formula & space group & system & method & remark & result \\
\hline
As6 Ga7 P1 & #8 & - & DFT-HSE06 & - & calculated widest gap near the Fermi level 1.560 eV; calculated gap between filled and empty levels 1.560 eV \\
ZrTi4Ir & C2/m & (100) surface, 16.1 Å film & DFT-PBEsol & - & surface energy 2.44 J/m2 \\
Ag1 Ga3 Ti4 & #123 & - & DFT-r2SCAN & - & density of states within about 0.4 eV of the Fermi level 0.771 states/eV per atom \\
Al2 As3 Ga4 P3 & #115 & - & PET-MAD-S 1.6+D3(BJ) (machine-learned potential) & - & bulk modulus 74 GPa \\
RbK2Bi & P-6m2 & Sr substituting for K (next to 3 Bi and 6 K), 1 in 12 & r²SCAN+D3(BJ) & doubtful: the moment doesn't fit the electron count, so bands are partly filled on this k-mesh & net spin moment of the cell 0.750 μB; largest spin moment on one atom 0.098 μB \\
Cu2 O3 Sr2 & #12 & - & DFT-PBEsol & - & volume 17.9 Å³/atom \\
rock-salt NbC & Fm-3m & N substituting for C, 1 in 27 & DFT-r2SCAN & doubtful & substitution energy -1.16 eV \\
Pt3 Se1 Te2 & #155 & - & DFT-r2SCAN & - & density 12.18 g/cm³; mean distance to the nearest neighbour 2.716 Å; lattice constant a 7.192 Å; lattice constant c 16.79 Å; mean distance from Te to its 6 nearest neighbours 2.781 Å; mean distance from Se to its 6 nearest neighbours 2.769 Å \\
β-trilithium phosphate & #31 & O-site N (site 3 of 3), 1 out of 16 & LAK & doubtful: it includes the strain energy of another functional's geometry & substitution energy 5.49 eV \\
F6 Mg2 Sr1 & #162 & - & BLYP & doubtful: it includes the strain energy of another functional's geometry & energy of formation -3.86 eV/atom \\
Nb4 Rh1 Ta3 & #123 & (110) slab, 4.6 Å thick & DFT-PBEsol & - & work function 4.43 eV \\
Rb2AsP2 & Fmmm & neutral Rb vacancy (8-fold site), 50-atom cell, from the pure elements & DFT (LDA) & doubtful: it includes the strain energy of another functional's geometry & defect formation energy 1.83 eV \\